Calculated properties

Formula	Symmetry	System	Theory	Remark	Result
CdTe	F-43m, cubic	Na replacing Cd at the coherent twin interface with (111) twin plane, rotational twin, defect charge q = -1	r2SCAN meta-GGA	not checked against measurements	dopant segregation energy at the site closest to the fault plane, taken from the side of the polar fault with the lower dopant energy, negative values meaning segregation is favored -0.010 eV
Rh	Fm-3m, cubic	Rh-site La at the (111) ISF	PBEsol on r2SCAN geometries	not checked against measurements	segregation energy at the site closest to the fault plane (negative = bound) -0.223 eV